Computed values

When Ir₉Co₂Zn₆B₅ (space group Pmm2) is calculated with GGA-PBE, the largest local spin magnetic moment μ_spin is 0.230 μ_B.

When HfNbB₄ (space group P6/mmm) is calculated with DFT-LDA, the formation energy per atom is -1.0 eV per atom.

When Zr2AlC MAX phase (space group P63/mmc) is calculated with GGA-PBEsol, the near-Fermi-level density of states (DOS, window half-width ≈ 0.2 eV) is 0.331 states/eV per atom.

We ran revPBE on KYPdO₃ (space group Imm2) and found that its electron band mass is 0.49 m_0.